Simulation summary

| crystal | space group | functional | shear modulus [GPa] | Young's modulus [GPa] |
|---|---|---|---|---|
| K2FeO4 | Pnma | r2SCAN+U | 15 | 40 |
| Zr2C | No. 136 | r²SCAN | 89 | 226 |
| Mg2AuIn | No. 123 | r²SCAN | 17 | 46 |
| Hf2AsSe2 | No. 166 | r2SCAN+D4 | 27 | 67 |
| C14 WBe2 | P63/mmc | r²SCAN | 186 | 439 |
| CsCdP | No. 142 | r2SCAN+rVV10 | 12 | 30 |
| SnAs | No. 12 | r2SCAN+rVV10 | 22 | 54 |
| MgAgAs | F-43m | GGA-PBEsol | 26 | 69 |
| SrMg2F6 | Pnma | r²SCAN | 43 | 111 |
| Hf3ZrO8 | I-42m | r²SCAN | 63 | 171 |
| Gd2CoIrB4 | No. 11 | r2SCAN+rVV10 | 115 | 282 |
| rhombohedral Lu6MoO12 | - | r²SCAN | 72 | 189 |
| CdAl2GeP4 | No. 121 | r²SCAN | 45 | 115 |
| CuCdScO3 | No. 160 | r2SCAN+rVV10 | 26 | 73 |
| LaHfO2N | Pnma | r²SCAN | 103 | 261 |
| Mg2HgCdZn2As4 | No. 110 | r²SCAN | 24 | 63 |
| Li2MgGeO4 | No. 31 | r²SCAN | 47 | 120 |
| cubic RuSe2 | - | r²SCAN | 103 | 252 |
| Ga8As7N | F-43m | r²SCAN | 47 | 117 |
| AgAl2AsTe2 | I-4m2 | r2SCAN+rVV10 | 21 | 57 |
| BaThIr4Ge4 | No. 123 | r²SCAN | 71 | 175 |
| ZnTi6N4 | No. 63 | r²SCAN | 128 | 320 |
| Al3SiS6 | P-6 | r²SCAN | 19 | 47 |
| Ru2AlP | No. 4 | r²SCAN | 99 | 254 |